Formula & Symmetry & Functional & Volume [Å³/atom] \\
\hline
CuInPdTi & F-43m & r2SCAN meta-GGA & 15.7 \\
Ga3PtSn2Y3 & P-62m & DFT (PBEsol) & 21.5 \\
HfSSe3Ti & Pm & r2SCAN+D3(BJ) & 22.9 \\
Ba2CoO6U & Fm-3m & CHGNet 0.3.0 (machine-learned potential) & 15.1 \\
N3Sc2Y & Cmcm & PET-MAD-S 1.6 (machine-learned potential) & 14.6 \\
Ba3Br2ClSb & P4/mmm & DFT (PBEsol) & 41.8 \\
GeLa2Pt2Si3 & Amm2 & r2SCAN meta-GGA & 20.0 \\
HfSbTe & Immm & r2SCAN meta-GGA & 25.4 \\
AsFSrZn & P4/nmm & r2SCAN meta-GGA & 19.2 \\
Ag2S3Si & P21/c & HSE06 hybrid DFT & 22.0 \\
Cd2SSe & I-42d & Stillinger-Weber (force field) & 26.2 \\
Bi4PdRh & P4/mmm & r2SCAN meta-GGA & 25.6 \\